DFT results

Compound & Symmetry & Case & Method & Result \\
\hline
PtRhO4(0 1 0) surface & Cmmm & 9.6 Å thick film & DFT-PBEsol & mean NN distance 1.956 Å; slab thickness between the outermost nuclei 8.852 Å; min. internuclear distance 1.903 Å \\
Ru & - & slab cut parallel to the (10-10) plane, thickness ≈ 12 Å, Cu substituted for the outermost Ru & DFT-PBEsol & electronic density of states near the Fermi level (within about 0.2 eV) 1.028 states/eV per atom \\